CHCCHCC* on Ir(100); rev-vdW-DF2; shortest bond from adsorbate C to surface Ir 1.97 Å; longest C-C bond length within the adsorbate 1.46 Å; C-H bond length within the adsorbate 1.10 Å
4H-SiC (P63mc), Ge on Si's site next to O on C's site, in its lowest form at each charge; HSE06 (remark: not checked against measurements); change in formation energy at a hydrostatic volume change of -1.5% (charge +1, Fermi level at the valence band top) 79 meV; change in formation energy at a hydrostatic volume change of +1.5% (charge +1, Fermi level at the valence band top) -78 meV; change in formation energy at -2% biaxial strain in the (001) plane (charge +1, Fermi level at the valence band top) 309 meV; change in formation energy at +2% biaxial strain in the (001) plane (charge +1, Fermi level at the valence band top) -192 meV; change in formation energy at -1% strain under uniaxial stress along [100] in the most favourable orientation (charge +1, Fermi level at the valence band top) 56 meV; change in formation energy at +1% strain under uniaxial stress along [100] in the most favourable orientation (charge +1, Fermi level at the valence band top) -53 meV
gaseous GeCl3(NSi2H6), name: trichloro(disilylamino)germane; G0W0@ωB97X-D3(BJ)//ωB97X-D3(BJ) (remark: not checked against measurements); binding energy of occupied level 16 (counted from the highest, with levels of like energy grouped) 25.3 eV; binding energy of occupied level 17 (counted from the highest, with levels of like energy grouped) 25.9 eV; binding energy of occupied level 18 (counted from the highest, with levels of like energy grouped) 27.0 eV
NH₂-terminated α-cristobalite SiO₂(101) at 4.9 NH₂ nm⁻², etch step (*O)3Si(NH2) + HCl(g) → (*O)2SiCl(NH2) + *OH (HCl breaking the Si-O back bond), periodic slab with a lateral area of 1.63 nm²; r2SCAN+rVV10 (remark: not checked against measurements; a proton is already shared or passed in the adsorbed state; the surface is metastable, as it has a lower form); adsorption energy before reaction (negative if bound) -0.78 eV
Co/Si-terminated CoSi₂(110) with adsorbed CH₂CCC; RPBE//rev-vdW-DF2 (remark: the same calculation in rev-vdW-DF2 missed its lab check); formation energy (against CH4(g) and H2(g)) 6.72 eV
wurtzite GaN (P63mc), Bi on Ga's site, charge +2; PBEsol (remark: from a small supercell, whose images affect the defect strongly); distance from Bi to N (the 3 nearest N) 2.11 Å; stretching force constant between Bi and N (the 3 nearest N) 13.3 eV/Å²; distance from Bi to N (the 4th nearest N) 2.12 Å; stretching force constant between Bi and N (the 4th nearest N) 12.1 eV/Å²
Al1 N1, Cr substituting for Al, charge -2, spin 5/2, about C3v symmetry, nucleus: Al with 4 N at 1.82 to 1.92 Å, 3.0 Å from the atom with the most spin, mean of 3 alike; DD-PBE0 on HSE06 geometries; quadrupole coupling eQVzz/h of ²⁷Al -6.62 MHz; net spin on the atom (in its Voronoi cell) 0.027 electrons
antipolar orthorhombic (Pbca) HfO2 with Ba on 6.25% of the cation sites and compensating vacancies on 3.12% of the O sites, clamped to the polar phase's (111) plane at -2% biaxial strain, in its own lowest orientation, one quasi-random Hf30Ba2O62 cell; PBEsol (remark: not checked against measurements); calculated band gap (counting any defect levels) 4.07 eV